## Na1 S2 (I-42d, tetragonal)
r2SCAN with HSE06 band edges results
remark: only lower bounds
p-type doping limit above the VBM: 0.18 eV

## Ca1 Fe2 O14 P4 (P-1, triclinic), (1 1 2) slab, top layer O, then O and O, from the bulk band edges
r2SCAN+U results
electron affinity: 6.39 eV

## tetragonal AgTaO3, (2 0 1) slab, top layer half a plane of AgO, then O, from the bulk band edges
r²SCAN results
IP: 6.14 eV

## CdTe0.371Se0.629 (F-43m), random alloy
r2SCAN+rVV10 results
average volume per atom: 30.6 Å3/atom